Calculated properties

Q: What does r2SCAN+rVV10 give for Tl<sub>2</sub>Cu<sub>2</sub>TiTe<sub>4</sub> (C222, orthorhombic)?
A: The EFG V<sub>zz</sub> (Tl) is 4.18 ×10²¹ V/m², the EFG asymmetry parameter η at the Tl site is 0.42, the EFG V<sub>zz</sub> (Ti) is 0.66 ×10²¹ V/m², the EFG asymmetry parameter η at the Ti site is 0.13, the Ti quadrupolar coupling magnitude is 3.93 MHz and the max. NQR freq. (Ti) is 0.841 MHz.

Q: What does r2SCAN give for Ag<sub>3</sub>InGa<sub>2</sub> (Pmmn, orthorhombic)?
A: The EFG V<sub>zz</sub> (In) is -11.2 ×10²¹ V/m², the EFG asymmetry parameter η at the In site is 0.33, the In quadrupolar coupling magnitude is 209 MHz, the max. NQR freq. (In) is 34.6 MHz, the EFG V<sub>zz</sub> (Ga) is -5.10 ×10²¹ V/m² and the EFG asymmetry parameter η at the Ga site is 0.69.

Q: What does r2SCAN give for ScHf<sub>3</sub>Ge<sub>4</sub> (Pm, monoclinic)?
A: The EFG V<sub>zz</sub> (Sc) is 0.80 ×10²¹ V/m², the EFG asymmetry parameter η at the Sc site is 0.32, the Sc quadrupolar coupling magnitude is 4.28 MHz and the max. NQR freq. (Sc) is 0.907 MHz.

Q: What does r2SCAN give for Mg<sub>2</sub>Ni<sub>9</sub>P<sub>3</sub> (C2/c, monoclinic)?
A: The EFG V<sub>zz</sub> (Mg) is -0.52 ×10²¹ V/m², the EFG asymmetry parameter η at the Mg site is 0.91, the Mg quadrupolar coupling magnitude is 2.51 MHz and the max. NQR freq. (Mg) is 0.673 MHz.

Task: estimate the r2SCAN+rVV10 result for C<sub>11</sub>H<sub>16</sub>BrClNOPt (P-1, triclinic).
Answer: EFG V<sub>zz</sub> (Cl) 17.2 ×10²¹ V/m², EFG asymmetry parameter η at the Cl site 0.10, Cl quadrupolar coupling magnitude 34.0 MHz and max. NQR freq. (Cl) 17.0 MHz

Task: estimate the r2SCAN+U result for Ca2AlTiO5 (Cc).
Answer: EFG V<sub>zz</sub> (Al) -2.51 ×10²¹ V/m², EFG asymmetry parameter η at the Al site 0.33, Al quadrupolar coupling magnitude 8.89 MHz, max. NQR freq. (Al) 2.61 MHz, EFG V<sub>zz</sub> (Ti) 3.88 ×10²¹ V/m² and EFG asymmetry parameter η at the Ti site 0.56

Q: What does r2SCAN give for Y<sub>2</sub>RuGa<sub>8</sub> (P4/mmm, tetragonal)?
A: The EFG V<sub>zz</sub> (Y) is -0.94 ×10²¹ V/m², the EFG asymmetry parameter η at the Y site is 0.00, the EFG V<sub>zz</sub> (Ru) is -1.25 ×10²¹ V/m², the EFG asymmetry parameter η at the Ru site is 0.00, the Ru quadrupolar coupling magnitude is 13.9 MHz and the max. NQR freq. (Ru) is 4.17 MHz.

Q: What does r2SCAN+U give for MgV<sub>3</sub>(SO<sub>4</sub>)<sub>6</sub> (P1, triclinic)?
A: The EFG V<sub>zz</sub> (Mg) is -0.38 ×10²¹ V/m², the EFG asymmetry parameter η at the Mg site is 0.92, the Mg quadrupolar coupling magnitude is 1.85 MHz and the max. NQR freq. (Mg) is 0.495 MHz.